Calculated properties

| crystal | system | theory | isotropic part of the nitrogen-14 hyperfine tensor [MHz] | dipolar hyperfine coupling T of ¹⁴N (A∥ = A$_{iso}$ + 2T) [MHz] | ¹⁴N NQCC [MHz] | η | spin-up minus spin-down electron count in the atom's Voronoi cell [electrons] | l = 0 projected spin population in the atom's PAW sphere [electrons] |
|---|---|---|---|---|---|---|---|---|
| β-Si$_3$N$_4$ | Ta at an interstitial site (Ta$_{\mathrm{i}}$), charge 0, spin 1/2, about S6 symmetry, nucleus: N with 3 Si at 1.72 to 1.74 Å, 3.34 Å from the atom with the most spin, mean of 6 alike | HSE06 | 2.72 | 0.57 | -2.33 | 0.12 | 0.021 | 0.001 |